DFT results

| crystal | symmetry | case | method | maximum host-atom displacement [Å] |
|---|---|---|---|---|
| Ti₂La₂O₇ | Cmc2₁ | point defect Oᵢ⁰, 44-site supercell | PBEsol | 0.815 |
| xenotime-type LuPO₄ | - | point defect Oᵢ⁰, 36-site supercell | PBEsol | 0.783 |
| ordered Na₀.₅Li₀.₅AgCl₂ | Pmm2 | point defect Agᵢ⁰, 32-site supercell | PBEsol | 1.056 |
| Rb2IrF6 | P-3m1 | neutral Ir interstitial, 27-atom cell | PBE | 1.644 |
| body-centered cubic V | - | point defect Hᵢ⁰, 32-site supercell | PBE | 0.089 |
| MoSiC₂ | P6₃mc | point defect Hᵢ⁰, 32-site supercell | PBE | 0.054 |
| delafossite InCuO₂ | R3̄m | point defect V_O⁰, 28-site supercell | PBE | 0.400 |
| shandite In₂Co₃S₂ | - | point defect Nᵢ⁰, 28-site supercell | PBEsol | 0.544 |